## N₃RhSr₃ in P6₃/m, Srᵢ[0] defect, 28-atom supercell
PBEsol results
near-Fermi-level density of states (DOS, window half-width ≈ 0.4 eV): 0.617 states/eV per atom

## C₄MoTa₄ in I4/m, (100) slab, t_film = 13.8 Å
BEEF-vdW results
near-Fermi-level density of states (DOS, window half-width ≈ 0.2 eV): 0.380 states/eV per atom

## Ga₃InLa₄ in R3̄m
PET-MAD-S 1.6 (machine-learned potential) results
elastic stiffness constant C44: 9.88 GPa
Poisson's ratio νH in the Hill approximation: 0.394
polycrystalline longitudinal sound velocity: 3.076 km s⁻¹
speed of sound (shear waves, polycrystal): 1.289 km s⁻¹
θD from the mean sound velocity: 143.6 K

## Pt₃RhSc₃ in R3̄, Au_{Rh} defect (14-fold site), site fraction 1/4
PBEsol results
ΔE_sub: -0.22 eV

## Si₂TaZr₂ in P4/mbm
LAK results
near-Fermi-level density of states (DOS, window half-width ≈ 0.4 eV): 0.422 states/eV per atom

## Al₃HfPd₄ in R3̄m, Nb_{Hf} defect, site fraction 1/4
HSE06 results
ΔE_sub: 1.38 eV

## GaInN₂ in R3m, C_{N} defect (next to 1 Ga and 3 In), site fraction 1/14
WC results
remark: doubtful: it includes the strain energy of another functional's geometry
ΔE_sub: 3.74 eV

## As₂Ca₂Ra in P3̄m1
LDA results
me*: 0.56 m0